| Crystal | Space group | Case | Method | Remark | Result |
|---|---|---|---|---|---|
| OH-terminated α-cristobalite SiO<sub>2</sub>(101) bearing 4.9 single Si–OH groups per square nanometer | - | O atom (in ClHO2V; bonded to V) of the adsorbed product of the step O-VOCl2* + H2O → O-VOCl(OH)* + HCl (earlier: VOCl3 binds at O-H and loses Cl as HCl), adsorbed at a surface density of 0.61 × 10¹⁴ per cm² | PBEsol ΔSCF on r²SCAN+rVV10 geometries | its lab check passed, but had no case like this; the product may have lower forms | E<sub>B</sub>(O 1s) (adsorbate-free surface E<sub>vac</sub> = 0, calibrated to one experimental line) 537.20 eV; O 1s relative binding energy (substrate line set to zero) -0.74 eV |
| amorphous In-Ga-O with In:Ga = 1:1 | - | 108 O atoms, no defects, quench #5 | DFT (r2SCAN) | not checked against measurements; a learned potential made the glass | initial-state O 1s core-electron binding energy (CEBE) relative to the mean of all O atoms, averaged across the 11 with bonds to 3 Ga 0.34 eV; initial-state ΔBE(O 1s), avg. of the 30 atoms bonded to 2 In + 1 Ga vs. avg. of all O -0.18 eV; initial-state ΔBE(O 1s), avg. of the 9 atoms bonded to 2 In + 2 Ga vs. avg. of all O 0.26 eV; initial-state O 1s core-electron binding energy (CEBE) relative to the mean of all O atoms, averaged across the 14 with bonds to 3 In -0.40 eV; initial-state ΔBE(O 1s), avg. of the 8 atoms bonded to 3 In + 1 Ga vs. avg. of all O 0.03 eV; initial-state O 1s core-electron binding energy (CEBE) relative to the mean of all O atoms, averaged across the 4 with bonds to 4 In -0.06 eV |
| Al_C at a C dangling-bond site backed by three Si atoms near the SiO<sub>2</sub>/4H-SiC{0001} interface | - | 0.9 Å inside 4H-SiC from interface 2, SiO<sub>2</sub>/4H-SiC on the (000-1) C face | TASK | one site in one model; one charge is only metastable; its depth differs with its charge; the same calculation in HSE06 missed its lab check | -1/-2 trap level above the valence band edge of 4H-SiC 3.49 eV |
| Ge-H bond breaking of Ge(GeH<sub>3</sub>)<sub>3</sub>-H, modeling germanium, by water with the help of NH<sub>3</sub> in aqueous medium | - | microsolvated by 3 additional H2O, c(etchant) = 1 mol/L, direct path without an adduct | ωB97M-V/SMD//B3LYP-D4 | this method missed its lab check; ωB97M-V's barriers for Ge and SiGe are far above those from measured etch rates | Gibbs free energy of activation ΔG‡ at 25 °C for the greatest climb from the reactants or any previously reached minimum 150.2 kJ/mol; common logarithm of the transition-state theory (TST) rate per bond per second in 1 molar etchant at 25 °C -13.5; log_10 of the per-bond second-order Eyring rate constant (M⁻¹ s⁻¹) at 25 °C in the dilute limit -13.5 |
| aqueous-phase scission of the zirconium–oxygen bond in Zr(OH)<sub>3</sub>-OZr(OH)<sub>3</sub> (a molecular model for ZrO<sub>2</sub>) by HF | - | no extra explicit H2O, [etchant] = 1 M, pathway where the new group coordinates to the metal first | ωB97M-V/SMD//B3LYP-D4 | this method missed its lab check; the metal has fewer neighbors than in many solids, so may react far more easily than its film; the metal may hold too few waters; ωB97M-V's barriers on metals are below measured ones; forms with a further bridge, which can be much lower, were left out | Gibbs free energy of activation ΔG‡ at 25 °C for the greatest climb from the reactants or any previously reached minimum 64.6 kJ/mol; common logarithm of the transition-state theory (TST) rate per bond per second in 1 molar etchant at 25 °C 1.5 |
| reaction AlH<sub>2</sub>I* → AlH<sub>2</sub>* + I* on Al-terminated D023-ZrAl<sub>3</sub>(110) | - | - | rev-vdW-DF2 | this method missed its lab check | transition-state energy relative to the adsorbed reactant 0.14 eV; transition-state energy referenced to the vapour-phase reactant -2.18 eV |
| AbA AbA-stacked bilayer of WSSe (S-W-Se from the bottom) over WSSe (Se-W-S from the bottom) | - | under +4% biaxial strain, stacking listed bottom to top, anions in uppercase | rev-vdW-DF2 | not checked against measurements; sensitive to the choice of valence shells | total energy relative to the AbA BcB configuration 85.86 meV per unit cell; interlayer spacing d (between the facing atomic planes) 3.628 Å |
| rutile germania | - | substitutional Os on the Ge site (OsGe), charge +1, spin 3/2, about D2h symmetry, nucleus: Ge with 6 O at 1.87 to 1.95 Å, 3.48 Å from the atom with the most spin, mean of 4 alike | hybrid DFT (HSE06) | the ground state is unsure | ⁷³Ge quadrupolar coupling constant 19.5 MHz; EFG asymmetry parameter η 0.88; Voronoi spin population of the atom 0.003 electrons; l = 0 projected spin population in the atom's PAW sphere 0.001 electrons; site-projected net spin of p character (PAW sphere) 0.002 electrons; d-projected spin magnetization within the atom's PAW sphere 0.001 electrons |
| uncovered (111) face of copper | - | Cl atom (bonded to Si, and to Cu of the surface; one of 2 alike) of intact adsorbed SiCl3, adsorbed at a surface density of 1.14 × 10¹⁴ per cm² | r²SCAN on r²SCAN+rVV10 geometries | - | ground-state q<sub>Bader</sub>(Cl) -0.73 e; final-state Bader charge of Cl, including the core-hole charge -0.08 e; gain in QTAIM electron population of the adsorbate due to the core hole (exaggerates the charge transfer) 0.57 |
| a-InGaZnO<sub>4</sub> | - | Ga atom (bonded to 4 O; 3.87 Å from the defect) at an O vacancy with one H 2.1 Å away (charge -1; as H on metal; the missing O was bonded to 1 Ga and 2 Zn; the metals nearest to the vacant site are Zn at 1.4 Å, Ga at 1.6 Å, Zn at 2.8 Å, Zn at 3.4 Å and Zn at 3.6 Å) | LAK on r²SCAN geometries | such values missed their lab check; a learned potential made the glass; metals trap two of the electrons, and in HSE06 such forms are almost never as stable as charge +1 | ⁷¹Ga C_Q -12.3 MHz |
| the reaction HCl* → Cl* + H* on Al/Rh-terminated RhAl(110) precovered with 7.9 P per nm² | - | 1.01 nm² cell | rev-vdW-DF2 | the layer has a lower arrangement that the search missed; the surface itself rearranges; the search may have missed a lower arrangement of the layer | transition-state Cl–H bond length for the bond being broken 1.45 Å; magnitude of the TS imaginary frequency with the slab atoms held fixed 32 cm^-1; net charge on the adsorbate at the saddle point (Bader partitioning) -0.23 e; ΔE<sub>ZPE</sub>‡ for the forward reaction -0.04 eV |
| SnF<sub>4</sub>(001) surface | - | reaction Sn* + 4 F* + 4 CH3SH(g) → Sn vacancy + Sn(SCH3)4(g) + 4 HF(g) at a top Sn atom (originally bonded to 6 F), surface area of 1.65 nm² per cell | r²SCAN+rVV10 | this method missed its lab check on which materials etch | overall reaction energy per atom removed 4.00 eV |
| cubic yttria | - | vacancy–Al defect pair (VO–AlY), charge -1, spin 1/2, on the Y site with 6 O at a mean 2.28 Å, about C1 symmetry, nucleus: O with 1 Al at 1.80 Å and 3 Y at 2.30 to 2.39 Å, 4.39 Å from the atom with the most spin | r²SCAN on HSE06 geometries | the sign means little, as η is near 1 | oxygen-17 quadrupole coupling constant (QCC) -0.80 MHz |
| CuAu-I ordered In<sub>0.5</sub>Ga<sub>0.5</sub>As | - | H–Be defect pair (H<sub>i</sub>–Be<sub>Ga</sub>), In and Ga in alternate (001) planes (the real alloy is mostly random), charge 0, Cs symmetry, atom: the defect's Be, with 1 H and 3 As as neighbours | DFT (r2SCAN) | the cell may be too small | single-atom spring constant k<sub>max</sub> along the stiffest direction with all other atoms clamped 8.43 eV/Å²; second-largest eigenvalue of the single-atom Hessian (all other atoms frozen) 7.82 eV/Å²; self-force constant along the softest principal axis with the rest of the lattice frozen 2.39 eV/Å² |
| InN | P63mc | wurtzite structure, in shear on (10-10) along [-12-10], other stresses relaxed | DFT (r2SCAN) | this method missed its lab check | theoretical shear strength at the first true-stress peak 9.08 GPa; theoretical strength as a fraction of the shear modulus (τ<sub>th</sub>/μ) 0.161 |
| clean Si(001)-2×1 | - | band of the As-H stretch of AsH2 bonded to Si (2 modes per cell) at the reacting site after the step AsH3(g) → AsH2* + H* (at the two atoms of one dimer (bare Si and bare Si)), 2.4 nm² cell | r²SCAN+rVV10 | not checked against measurements; the product may have lower forms | infrared intensity I<sub>⊥</sub> (per cell, field perpendicular to the surface plane) 3.9 km/mol |
| Si<sub>2</sub>Cl<sub>6</sub>* on Mo<sub>3</sub>Si(110) (Si-terminated) with 7.4 Cl per nm² pre-adsorbed | - | in-plane cell area 1.35 nm² | r²SCAN+rVV10//rev-vdW-DF2 | the same calculation in rev-vdW-DF2 missed its lab check on clean surfaces; it binds differently on the clean surface | ΔE<sub>ads</sub> relative to the clean surface (positive = weaker adsorption) 0.21 eV |
| splitting of surface-bound CH<sub>3</sub>CH<sub>2</sub>I into surface-bound CH<sub>3</sub>CHI and H on the iridium (111) surface already carrying 1.9 ethylcyclopentadienyl ligands per square nanometer | - | in-plane cell area 1.61 nm² | optB88-vdW//rev-vdW-DF2 | the same calculation in rev-vdW-DF2 missed its lab check on clean surfaces' barriers; a reactant or product has no intact minimum | transition-state energy relative to the adsorbed reactant 1.13 eV |
| O_i near the a-Al<sub>2</sub>O<sub>3</sub>/a-InGa<sub>3</sub>Zn<sub>2</sub>O<sub>8</sub> interface | - | located 2.2 Å from interface 1 within a-InGa<sub>3</sub>Zn<sub>2</sub>O<sub>8</sub>, at q = +2 bonded to 1 Al + 1 In + 1 Zn, at q = -2 bonded to 2 Al + 1 Ga + 1 Zn | HISS | one site in one model; includes a wider rearrangement of the stack; the defect moves or rebonds away from this site; not converged with the cell's size; the same calculation in HSE06 missed its lab check | effective correlation energy U_eff at charge state +1 -0.35 eV |
| amorphous In-Ga-Zn-O (In:Ga:Zn = 2:3:1) | - | O atom (bonded to 2 In, 1 Ga and 1 Zn; 3.82 Å from the defect) at interstitial H (charge +1; as a hydroxyl; nearest metals Ga at 2.4 Å, Ga at 2.6 Å, In at 2.7 Å, Ga at 2.8 Å and Ga at 3.0 Å) | LAK on r²SCAN geometries | such values missed their lab check; a learned potential made the glass; the sign means little, as η is near 1 | ¹⁷O NMR quadrupolar coupling parameter C_Q -2.38 MHz |
| Hf<sub>2</sub>Si<sub>2</sub>O<sub>5</sub>N<sub>2</sub> (amorphous) | - | reaction Si-N + H2 → Si-H + H-N of one molecule with one Si-N bond, cleavage of one 1.71 Å bond selected for a low-lying TS, attacked Si coordinated to 2 O and 2 N, departing N to 1 Si and 3 Hf at 84°, 123° and 134° relative to the cleaved bond | transition-state theory on r²SCAN+rVV10 | not checked against measurements; a learned potential made the glass; other bonds change too; may be several orders of magnitude too high; the search is unsure in glasses with a metal; rough, as the saddle's unstable mode wasn't resolved; the attacked bond doesn't fully break; a higher saddle may lie on the way; no tunnelling or back reaction | log10 of the reaction rate constant k in s⁻¹ at 25 °C, starting from the molecular precursor state beside the bond -9.5; log10 per-bond rate (s⁻¹, equilibrated with 1 bar of gas, 25 °C) -18.2 |
| aqueous oxidation of the Si-Si bond of SiF3-SiH2BH3⁻ (a cluster model of boron-doped silicon) by peracetic acid | - | explicit solvation by 3 extra waters, 1 molar etchant, oxidation in more than one elementary step | LC-ωPBE-D3(BJ)/SMD//B3LYP-D4 | this method missed its lab check; in ωB97M-V/SMD it lies below a neighboring minimum, so is no barrier from that side | free energy of TS1 (Si–O formation with H transfer) relative to the isolated reactants at 25 °C 49.7 kJ/mol |
| F- and NH-terminated amorphous Si<sub>3</sub>N<sub>4</sub> (4.3 and 4.3 per nm², respectively) | - | surface N atom (bonded to H and 2 Si, and to W of the adsorbate; 0.7 Å below the adsorbate-free surface's top heavy atom) beside intact adsorbed WF6, adsorbed at a surface density of 0.86 × 10¹⁴ per cm² | r²SCAN+rVV10 | one small patch, and a learned potential made the glass; the surface is metastable, as it has a lower form; at best metastable, as a reacted form is lower | interatomic distance between bonded N and H atoms 1.02 Å; shortest N–Si bond length 1.80 Å; maximum bond distance r<sub>max</sub>(N–Si) 1.82 Å; N–W(ads) bond length 2.28 Å |
| wurtzite beryllium oxide | - | oxygen divacancy (VO–VO), charge -2, atom: Be with 2 O at 1.76 Å and 4 Be at 2.10 to 2.26 Å, 1.2 Å from the defect | r²SCAN ΔSCF | such values missed their lab check, which had only other elements; functionals differ on Be's initial-state shifts | initial-state term of ΔE<sub>B</sub>(Be 1s) (defective minus perfect crystal) -2.36 eV; final-state contribution to the Be 1s core-level shift relative to the perfect crystal -1.45 eV |